Computed values

HfTi₆N₇ (C2/m), -1.6% strain applied along the [001] axis | r2SCAN meta-GGA | longest distance from N to its first shell of neighbours 2.199 Å | mean transverse strain 0.416 %
CrFeCN (P3m1), -1.6% biaxial strain parallel to (0001) | DFT (PBE) (remark: doubtful) | longest distance from N to its first shell of neighbours 2.257 Å | strain normal to the (0001) plane 2.644 %
ZnGa₆SiN₈ (Pm), at a pressure of 3 GPa | DFT (PBEsol) | longest distance from N to its first shell of neighbours 2.086 Å | change in volume -1.500 %
Ta₂Nb₂V₃N₇ (C2/m), +1.2% biaxial strain parallel to (001) | r2SCAN meta-GGA | longest distance from N to its first shell of neighbours 2.357 Å | strain normal to the (001) plane -1.250 %
Sc2InAl3N6 (Cm), -1.5% biaxial strain in the (001) plane | r2SCAN meta-GGA | longest distance from N to its first shell of neighbours 2.630 Å | strain normal to the (001) plane 1.537 %
Zr₂Mo₅CrN₈ (P2/m), at a pressure of 9 GPa | r2SCAN meta-GGA | longest distance from N to its first shell of neighbours 2.258 Å | change in volume -2.610 %
ordered Si₀.₅Ge₂.₅N₄ (Pm), -0.75% strain applied along the [001] axis | r2SCAN meta-GGA | longest distance from N to its first shell of neighbours 1.866 Å | mean transverse strain 0.222 %
GeSi2N4 (P21/m), -0.8% biaxial strain in the (001) plane | DFT (PBE) | longest distance from N to its first shell of neighbours 1.859 Å | strain normal to the (001) plane 0.572 %